Computed values

Calculations on H loss from cyclo[C(CHCH2)CHCH(O)CHCHCH]* to the surface, giving cyclo[C(CCH2)CHCH(O)CHCHCH]* + H*, on Mo(111) with rev-vdW-DF2 yield a transition-state C–H bond length for the bond being broken of 1.64 Å, a magnitude of the imaginary vibrational wavenumber at the saddle point, slab kept rigid of 1125 cm-1, a net adsorbate charge at the transition state from Bader analysis of -2.25 e and a ZPVE correction to the forward barrier height of -0.17 eV.